- cubic silicon carbide in F-43m, C vacancy at the undissociated screw dislocation, Burgers vector 1/2⟨110⟩, line along ⟨110⟩, core structure: glide set, reconstructed with a double period, one defect per 12.3 Å of line: r2SCAN (remark: this method missed its lab check in Si; may include the metastable core's own relaxation) segregation energy to the dislocation with E_F at VBM + 0.28 eV, sign chosen so that positive means attraction 2.34 eV, segregation energy to the dislocation with E_F at VBM + 1.72 eV, sign chosen so that positive means attraction 3.47 eV